Computed values

1. AuAg2Ti (#139): optB88-vdW magnetization M 0.1 Bohr magnetons per atom
2. TiRuHf2O8 (#65): N12 magnetization M 0.2 Bohr magnetons per atom
3. PdCeAs (#194): HISS magnetization M 0.3 Bohr magnetons per atom
4. Mn3CrHf2 (#166): LDA (remark: doubtful) magnetization M 0.4 Bohr magnetons per atom
5. L12 Pd3V, +1.6% biaxial strain in the (111) plane: optB88-vdW (remark: not the ground state) magnetization M 0.3 Bohr magnetons per atom
6. OsLiF6 (#148): rVV10+U magnetization M 0.4 Bohr magnetons per atom
7. MoPt2Ni (P4/mmm): LDA magnetization M 0.0 Bohr magnetons per atom
8. RhFe2 (#227): rSCAN magnetization M 2.1 Bohr magnetons per atom
9. NiRbAsF6 (#143), on the lattice of RbNiSbF6: GGA-PBEsol magnetization M 0.2 Bohr magnetons per atom
10. CoTiGe (#189): PBEsol+SOC magnetization M 0.1 Bohr magnetons per atom
11. InNi3 (#221), -1.2% uniaxial strain along [001]: LDA magnetization M 0.2 Bohr magnetons per atom
12. FeO (#36), on the lattice of CoO: AM05 magnetization M 0.0 Bohr magnetons per atom
13. Zr3Co4Zn (R-3m): BEEF-vdW magnetization M 0.3 Bohr magnetons per atom
14. PtDySi3 (#107): PBEsol+SOC magnetization M 0.9 Bohr magnetons per atom
15. Ba2TiMnSe6 (P-3m1), +2.25% biaxial strain in the (0001) plane, other dimensions held: SCAN (remark: not the ground state) magnetization M 0.3 Bohr magnetons per atom
16. Ni7Fe (#225): r²SCAN magnetization M 1.0 Bohr magnetons per atom